{"formula": "NaAuPbTe₂", "sg": "P-1, no. 2", "case": "neutral Na vacancy, 30-atom supercell, elemental reference states", "xc": "SG4", "remark": "doubtful: it includes the strain energy of another functional's geometry", "formation energy [eV]": 2.26}
{"formula": "NbPd₁₄Ag", "sg": "P4/mmm, no. 123", "case": "neutral Nb on the Pd site (site 5 of 5), 32-atom supercell, elemental reference states", "xc": "HSE", "remark": "doubtful: it includes the strain energy of another functional's geometry", "formation energy [eV]": -2.17}
{"formula": "Sn₂Si₆C₇Ge", "sg": "R3m, no. 160", "case": "neutral Ge on the C site (site 7 of 7), 48-atom supercell, elemental reference states", "xc": "vdW-DF2", "remark": "doubtful: it includes the strain energy of another functional's geometry", "formation energy [eV]": 2.81}
{"formula": "Hf₄ZrS₂Se₈", "sg": "P3m1, no. 156", "case": "neutral Se vacancy (site 6 of 8), 45-atom supercell, elemental reference states", "xc": "r2SCAN+D3(BJ)", "formation energy [eV]": 4.12}
{"formula": "Mg₅ZnO₆", "sg": "P-3m1, no. 164", "case": "neutral O vacancy (site 3 of 3), 48-atom supercell, elemental reference states", "xc": "HSE", "remark": "doubtful: it includes the strain energy of another functional's geometry", "formation energy [eV]": 5.53}
{"formula": "Pt₃Cu₂Al₃", "sg": "P4mm, no. 99", "case": "neutral Cu on the Al site (next to 6 Al, 4 Cu and 2 Pt), 32-atom supercell, elemental reference states", "xc": "optB88-vdW", "remark": "doubtful: it includes the strain energy of another functional's geometry", "formation energy [eV]": 0.11}
{"formula": "Sr2ScSbO6", "sg": "I4/m", "case": "neutral Sb-on-Sr antisite, 30-atom cell, from the pure elements", "xc": "MACE-MPA-0 (machine-learned potential)", "formation energy [eV]": 5.39}
{"formula": "Li₂HgHF₆", "sg": "C2/m, no. 12", "case": "neutral F vacancy (next to 1 Hg and 2 Li), 30-atom supercell, elemental reference states", "xc": "PET-MAD-S 1.6 (machine-learned potential)", "formation energy [eV]": 1.21}